Calculated properties

r2SCAN+D3(BJ)-ATM+SOC gives the point defect Te(Se) (site 7 of 8) in TiZr2HfSe8 in P3m1, no. 156 (substitution level 1/32) (remark: doubtful: it includes the strain energy of another functional's geometry) a ΔE_sub of 0.95 eV.